SnSi2C3 [Cmc21] | DFT-PBEsol | longitudinal speed of sound in a polycrystal: 8.856 km/s | transverse speed of sound in a polycrystal: 5.434 km/s | elastic Debye temperature: 781.8 K
InOCl (indium oxychloride), atomically thin sheet, biaxial in-plane strain ε = +1.2% | optB88-vdW (remark: without LO-TO splitting) | highest zone-center phonon frequency: 579 cm-1
bismuth iron gallium oxide (Bi2FeGaO6) [R3] | PBE+U | hole mass (harmonic mean over directions): 1.744 m_e | largest spin moment on one atom: 4.139 μB
Mg2AuCu3 [R-3m], +0.75% biaxial strain in the (0001) plane | DFT-PBE | density of states within about 0.2 eV of the Fermi level: 0.427 states/eV per atom | energy relative to the unstrained cell: 0.852 meV/atom | mean in-plane stress, positive in tension: 1.224 GPa
W2SSe3 [P3m1], uniaxial strain ε = -0.5% along [1-100] | GW (G0W0@PBE) | calculated band gap: 1.19 eV
titanium bismuth iron oxide (TiBiFe2O6) [R3], +3% (0001) biaxial strain | DFT-PBE | calculated band gap: 0.00 eV
tantalum vanadium nitride (TaVN2) [P-6m2] | DFT (LDA) (remark: doubtful) | density of states within about 0.2 eV of the Fermi level: 0.098 states/eV per atom
α-titanium, uniaxial strain ε = +1.5% along [1-100] | DFT-PBE (remark: without LO-TO splitting) | highest zone-center phonon frequency: 180 cm-1